A neutral B vacancy (next to 2 As and 2 P) in B4P2AsSb (P-4m2) (32-atom cell) was studied in DFT (r2SCAN), where its average nearest-neighbor outward relaxation at the defect site equals 0.066 Å and its largest displacement of a host atom equals 0.167 Å.

Within r²SCAN+D3(BJ), a neutral Cu-on-Sb antisite in CaCu2Sb2O4Se2 (I4/mmm) (44-atom cell) is found to have an average nearest-neighbor outward relaxation at the defect site of -0.021 Å and a largest displacement of a host atom of 0.024 Å.

Within hybrid DFT (HSE06), a neutral F monovacancy (V_F) in Sr3SeF3 (R-3) (28-atom cell) is found to have an average nearest-neighbor outward relaxation at the defect site of 0.070 Å and a largest displacement of a host atom of 0.113 Å.

A neutral Si vacancy in Zn2GeSiN4 (I-42m) (40-atom cell) was studied in hybrid DFT (HSE06), where its average nearest-neighbor outward relaxation at the defect site equals 0.467 Å and its largest displacement of a host atom equals 0.467 Å.

A neutral Sb monovacancy (V_Sb) (site 3 of 6) in InGa6AsSb6 (Cm) (42-atom cell) was studied in DFT-PBEsol, where its average nearest-neighbor outward relaxation at the defect site equals -0.619 Å and its largest displacement of a host atom equals 0.931 Å.

Within DFT-PBEsol, a neutral Al monovacancy (V_Al) (site 1 of 6) in CoNiAl6 (R3m) (32-atom cell) is found to have an average nearest-neighbor outward relaxation at the defect site of -0.030 Å and a largest displacement of a host atom of 0.085 Å.

Within DFT (r2SCAN), a neutral Ga monovacancy (v_Ga) in NbV2Ga2 (P4/mbm) (30-atom cell) is found to have an average nearest-neighbor outward relaxation at the defect site of -0.046 Å and a largest displacement of a host atom of 0.128 Å.

Within DFT (r2SCAN), a neutral Fe-on-Pd antisite (next to 12 Pd) in FePd7 (Fm-3m) (32-atom cell) is found to have an average nearest-neighbor outward relaxation at the defect site of -0.036 Å and a largest displacement of a host atom of 0.036 Å.